{"formula": "BaZnOTe", "sg": "Cmcm, no. 63", "xc": "r2SCAN meta-GGA", "volume [Å³/atom]": 23.7}